First-principles data

1. rutile SnO2 (P42/mnm, #136), Sb_Sn–Zn_Sn complex, charge +1, spin 1, about C1 symmetry, nucleus: Sn with 6 O at 2.02 to 2.17 Å, 4.92 Å from the atom with the most spin: HSE06 (remark: the isotropic part lacks core polarization) isotropic ¹¹⁹Sn hyperfine coupling constant A_iso 76.2 MHz, A_dip(¹¹⁹Sn) (A∥ = A_iso + 2A_dip) 3.17 MHz